YNi$_{6}$Ge$_{6}$ (P$\bar{3}$1m, No. 162), V$_\text{Ge}$[0] (site 1 of 3), periodic cell with 39 atoms by GGA-PBEsol → near-Fermi-level density of states (DOS, window half-width ≈ 0.4 eV) 0.591 states/eV per atom
(010) Y$_{2}$ScAlN$_{4}$ surface (C2/m, No. 12), 8.1-Å-thick slab by HSEsol → electron affinity χ 2.02 eV
InGaAlSb$_{3}$ (P3m1, No. 156), Si$_\text{Al}$ (site 2 of 2), x_Si = 25% by HSE06 hybrid DFT (remark: doubtful: the moment doesn't fit the electron count, so bands are partly filled on this k-mesh) → calculated gap between the highest occupied and lowest unoccupied levels 0.000 eV, total magnetization of the cell 0.778 Bohr magnetons, largest local magnetic moment (spin contribution) 0.156 Bohr magnetons
TiAgAuGa (P4/nmm) by GGA-PBEsol → ΔE$_{f}$ -0.18 eV atom⁻¹
Sr$_{3}$Zr$_{2}$PbO$_{9}$ (P$\bar{3}$m1, No. 164) by r2SCAN meta-GGA → cell volume per atom 14.6 Å^3/atom
Hf$_{2}$TiTe$_{6}$ (R$\bar{3}$, No. 148), freestanding sheet, 1L by r2SCAN+D3(BJ) (remark: doubtful) → work function Φ 4.84 eV
LaYAgCu, (110) slab, ~8 Å thick, outermost Ag replaced by Cd by HSE06 hybrid DFT (remark: doubtful) → near-Fermi-level density of states (DOS, window half-width ≈ 0.2 eV) 0.708 states/eV per atom
(101) Mg$_{5}$Ag$_{4}$Cu surface (P4/mmm, No. 123), 12.6-Å-thick slab by SG4 (remark: doubtful: it includes the strain energy of another functional's geometry) → surface energy σ 1.24 J/m²
(010) W$_{2}$MoVO$_{8}$ surface (Cmm2, No. 35), 6.8-Å-thick slab by HSE06 hybrid DFT (remark: doubtful: it includes the strain energy of another functional's geometry) → surface energy σ 0.72 J/m²
La$_{2}$Pt$_{3}$NiIn$_{2}$ (P3m1, No. 156) by PET-OMat-S (machine-learned potential) → incompressibility 86 GPa
Mo<sub>2</sub>TiWSe<sub>7</sub>S (P1), distant dopant pair by HSE06+D3(BJ) (remark: doubtful: it includes the strain energy of another functional's geometry) → E(pair) − E(isolated defects) 0.155 eV
CaAuAl (P4/nmm, No. 129) by v2-sregTM → near-Fermi-level density of states (DOS, window half-width ≈ 0.4 eV) 0.455 states/eV per atom
CdSn$_{4}$Se$_{5}$ (I4, No. 79), Cd$_\text{Se}$[0] (next to 2 Cd and 4 Sn), 30-atom host supercell, chemical potentials taken from the elemental phases by vdW-DF3-opt2 (remark: doubtful: it includes the strain energy of another functional's geometry) → E$_{f}$ 1.88 eV
IrSn (P$\bar{3}$m1, No. 164) by HSEsol → near-Fermi-level density of states (DOS, window half-width ≈ 0.4 eV) 0.299 states/eV per atom
W$_{3}$CoNiAl$_{3}$ (P$\bar{6}$2c, No. 190) by r2SCAN meta-GGA → cell volume per atom 14.4 Å^3/atom
Y$_{2}$ScC (C2/c, No. 15) by PET-OMAD-S (machine-learned potential) → cell volume per atom 22.5 Å^3/atom